Computed values

r2SCAN meta-GGA run on SbB3S6 (P-1) finished: total magnetic moment per atom = 0.00 μ_B/atom
r2SCANh run on NaInSe2 (R-3m) finished: total magnetic moment per atom = 0.00 μ_B/atom
r2SCAN meta-GGA run on Sc2InAl (Fm-3m) finished: total magnetic moment per atom = 0.00 μ_B/atom
r2SCAN meta-GGA run on HfNbB2 (P4/mmm) finished: total magnetic moment per atom = 0.00 μ_B/atom